Calculated properties

N2TeS2 (C2/m) was studied in r2SCAN+rVV10, where its nitrogen 2p occupation number per atom equals 3.0, its centre of gravity of the occupied N 2p states with respect to the top of the valence band equals -5.90 eV, its tellurium 5s occupation number per atom equals 2.0, its centre of gravity of the occupied Te 5s states with respect to the top of the valence band equals -11.08 eV, its tellurium 5p occupation number per atom equals 2.6 and its centre of gravity of the occupied Te 5p states with respect to the top of the valence band equals -4.55 eV.

Experimentally, PtSi (orthorhombic, Pnma) has a density of 12.4 g/cm³ (298 K). platinum monosilicide (P6_3/mmc) was studied in DFT-r2SCAN, where its G equals 63.2 GPa, its E-modulus equals 171 GPa, its Poisson's coefficient ν equals 0.36, its ρ equals 11.7 g/cm^3, its bulk modulus B equals 195 GPa and its universal anisotropic index equals 2.0.

Ba5ScS6 (C2/m) was studied in r2SCAN+rVV10, where its density of states at the Fermi energy equals 0.23 per eV per atom.

Sc4HfNi5 (P4/mmm) was studied in DFT-r2SCAN, where its interband part of Im ε(ω) at a photon energy of 3 eV equals 12 and its interband part of Im ε(ω) at a photon energy of 5 eV equals 11.

Within r2SCAN+rVV10, K2MnZr2Se6 (C2/m) is found to have a Curie-Weiss temperature θCW of -19 K.

Within DFT-r2SCAN, AuGa (Pnma) is found to have a second-order elastic constant C11 of 125 GPa, a second-order elastic constant C12 of 93.9 GPa, a second-order elastic constant C13 of 88.9 GPa, a second-order elastic constant C22 of 100 GPa, a second-order elastic constant C23 of 92.1 GPa and a second-order elastic constant C33 of 147 GPa.

Within r2SCAN+SOC, YI2F (Immm) is found to have a valence-band spin splitting of 0.00 meV, a valence-band linear Rashba/Dresselhaus spin-splitting coefficient of 0.00 eV Å, an energy separation of the spin-split conduction bands of 0.00 meV and a k-linear conduction-band spin-splitting coefficient of 0.00 eV Å.

Within DFT-r2SCAN, Sc6Pd5Bi (Immm) is found to have an interband part of Im ε(ω) at a photon energy of 3 eV of 7.5 and an interband part of Im ε(ω) at a photon energy of 5 eV of 12.